{"compound": "tetragonal WMoGe₂Si₂(110)", "space_group": "P4/mmm", "system": "6.9 Å film", "method": "HSE12s+SOC", "work function Φ [eV]": 4.4}
{"compound": "orthorhombic Ti₃MoPt(001)", "space_group": "Cmcm", "system": "4.4 Å film", "method": "DFT-LDA", "work function Φ [eV]": 4.1}
{"compound": "tetragonal HfGe₂BiO₈(100)", "space_group": "I4̄m2", "system": "6.8 Å film", "method": "HSE06 hybrid DFT", "remark": "doubtful", "work function Φ [eV]": 7.2}
{"compound": "orthorhombic Ir₂Ni(100)", "space_group": "Immm", "system": "12.1 Å film", "method": "rev-vdW-DF2", "work function Φ [eV]": 5.3}
{"compound": "Hf₂TaSSe₅", "system": "niobium substitutional on tantalum (Nb_{Ta}) in a sheet, 1 in 5", "method": "HSE06 hybrid DFT", "remark": "doubtful", "work function Φ [eV]": 4.9}
{"compound": "cubic PtSbTe(001)", "space_group": "P2₁3", "system": "9.8 Å film", "method": "HSE06 hybrid DFT", "work function Φ [eV]": 4.7}
{"compound": "hexagonal YSi₂(101̄1)", "space_group": "P6/mmm", "system": "10.4 Å film", "method": "HISS", "work function Φ [eV]": 4.0, "measured": "YSi2 (phase not stated): work function = 3.48 eV (thermionic emission)"}
{"compound": "CrB", "system": "film, in (100) orientation,, about 9 Å thick", "method": "TM", "work function Φ [eV]": 4.6}
{"compound": "tetragonal Ti₄Pd(101)", "space_group": "I4/mmm", "system": "9.1 Å film", "method": "r2SCAN+SOC", "work function Φ [eV]": 3.3}
{"compound": "tetragonal MoRu₃Si₂(110)", "space_group": "P4/mmm", "system": "8.1 Å film", "method": "GGA-PBEsol", "work function Φ [eV]": 4.8}
{"compound": "Sc2Rh6B", "space_group": "Fm-3m", "system": "(111) surface, 4.6 Å film", "method": "r2SCAN+SOC", "work function Φ [eV]": 4.6}
{"compound": "tetragonal Hf₅Fe₄Cu(101)", "space_group": "P4/mmm", "system": "9.1 Å film", "method": "HISS", "work function Φ [eV]": 3.9}
{"compound": "hexagonal Li₂IrSi₃(101̄0)", "space_group": "P6₃/mmc", "system": "12.9 Å film", "method": "HSE12", "work function Φ [eV]": 3.7}
{"compound": "Cu2GeTe3", "space_group": "Imm2", "system": "(010) surface, 6.3 Å film", "method": "GAM", "work function Φ [eV]": 4.6}
{"compound": "hexagonal Ba₂Cu₆P₃(101̄0)", "space_group": "P6̄2m", "system": "20.0 Å film", "method": "r2SCAN+SOC", "remark": "doubtful: the cells may differ in a second way, such as a distortion that only some of them made, so their differences needn't come from the stated change", "work function Φ [eV]": 2.6}
{"compound": "GdCu₂In", "system": "film, in (110) orientation,, about 9 Å thick", "method": "GGA-PBEsol", "work function Φ [eV]": 3.5}
{"compound": "rhombohedral Ru₂PtNiAl₄(112̄0)", "space_group": "R3̄m", "system": "8.4 Å film", "method": "r2SCAN+rVV10", "work function Φ [eV]": 5.0}
{"compound": "tetragonal Zr₂Nb₂Pd(101)", "space_group": "I4/mmm", "system": "13.1 Å film", "method": "GGA-PBEsol", "work function Φ [eV]": 3.4}
{"compound": "tetragonal Ti₄N₃(100)", "space_group": "I4/mmm", "system": "4.2 Å film", "method": "HSE06 hybrid DFT", "work function Φ [eV]": 2.8}
{"compound": "hexagonal ScNb₂B₆(101̄0)", "space_group": "P6/mmm", "system": "4.6 Å film", "method": "GGA-PBEsol", "work function Φ [eV]": 4.8}
{"compound": "MnPt₂Ni₉", "system": "film, in (0001) orientation,, about 12 Å thick ({111} on the underlying cubic axes), with Fe for the outermost Ni", "method": "HSE06 hybrid DFT", "remark": "doubtful", "work function Φ [eV]": 5.0}
{"compound": "orthorhombic TaPt(110)", "space_group": "Pmma", "system": "9.5 Å film", "method": "r2SCAN meta-GGA", "work function Φ [eV]": 4.5}
{"compound": "Sc3Ru2Co", "system": "(110) film, about 9 Å thick ({110} on the underlying cubic axes)", "method": "GGA-PBEsol", "work function Φ [eV]": 4.1}
{"compound": "cubic PoSe₃(001)", "space_group": "Im3̄m", "system": "11.7 Å film", "method": "GGA-PBEsol", "work function Φ [eV]": 4.9}